DFT results

According to r2SCAN+rVV10, Cs2AsBrCl6 (No. 225) has an electron effective mass m* of 0.21 m₀. According to HSE, YNiIrGe2 (P4/nmm) has a theoretical VBM–CBM gap of 0.0 eV. At the r²SCAN level, Nb3CoAl3Ge2 (No. 189) shows a free-carrier plasma energy without interband screening of 2.23 eV, a lowest unscreened intraband plasma energy over electric-field directions of 1.88 eV, a lowest plasmon energy of 19.02 eV, a solar energy absorption of an opaque layer of 43 %, a daylight transmission at 10 nm thickness of 19 % and a spectral width of the indefinite-permittivity range of 0.00 eV. According to r2SCAN+rVV10, Y4NBr3Cl2 (No. 12) has a shortest Y–N distance of 2.33 Å, a shortest Y–Cl distance of 2.72 Å and a shortest Y–Br distance of 2.90 Å. At the r2SCAN+rVV10 level, LiRuCl2F4 (No. 113) shows a Li-site V_zz of -0.056 ×10²¹ V/m², a Li quadrupolar asymmetry parameter η_Q of 0.62, a magnitude of the Li quadrupole coupling constant of 0.054 MHz, a highest Li NQR frequency of 0.029 MHz, a Ru-site V_zz of 0.51 ×10²¹ V/m² and a Ru quadrupolar asymmetry parameter η_Q of 0.80. At the r²SCAN level, Ba2IrN2 (No. 139) shows a normalized volume derivative of the magnetic moment, (V/M)(dM/dV) of 1.70 and a hydrostatic bulk modulus of 62.4 GPa. According to r²SCAN, NbRhPt (No. 63) has a ⟨q_Bader⟩(Nb) of 1.47 e, a ⟨q_Bader⟩(Rh) of -0.48 e and a ⟨q_Bader⟩(Pt) of -0.99 e. According to r2SCAN+U, TlMnCrO6 (C2) has an occupation n_3d per Cr atom of 3.9, a Cr 3d-band center vs. VBM (occupied states) of -3.86 eV, an occupation n_2p per O atom of 4.8 and an O 2p-band center vs. VBM (occupied states) of -3.19 eV. According to r2SCAN+U, CaCo3V4O12 (P1) has an elastic constant C45 of -11.9 GPa, an elastic constant C46 of -10.1 GPa and an elastic constant C56 of 9.4 GPa. At the r2SCAN+U level, CaMnCmTiO6 (No. 7) shows a ⟨q_Bader⟩(Ca) of 1.60 e, a ⟨q_Bader⟩(Mn) of 1.84 e, an average Bader charge of Cm of 2.12 e, a ⟨q_Bader⟩(Ti) of 2.35 e and a ⟨q_Bader⟩(O) of -1.32 e. According to r2SCAN+rVV10 shifted to the HSE06 gap, NaLiZn2Br6 (No. 15) has a refractive index in the long-wavelength limit of 1.83, a high-frequency relative permittivity of 3.33, an index of refraction n for 589 nm light of 1.86, a long-wavelength birefringence of 0.007, a birefringence (λ = 589 nm) of 0.007 and an Abbe number V_d of 31. At the r²SCAN level, Sr2BiAlO6 (No. 14) shows an energy above the hull (EAH) of 21 meV/atom, a cohesion energy of 5.14 eV per atom, a theoretical density of 6.72 g cm⁻³ and a formation energy with SOC of -2.438 eV per atom. According to r2SCAN+rVV10, Ca(NH3)2Cl2 (No. 74) has an effective mass of electrons along the crystallographic b axis of 0.46 m₀, an electron effective mass m_e* along the a direction of 0.46 m₀ and an electron effective mass along c of 0.47 m₀. At the r²SCAN level, YAu4Bi (No. 216) shows a formation energy per atom of -0.4 eV per atom. At the r²SCAN level, AgTe2O6 (No. 162) shows a mean atomic volume of 14 Å³ per atom. According to r²SCAN, CuF (No. 141) has a shortest Cu–F distance of 1.85 Å.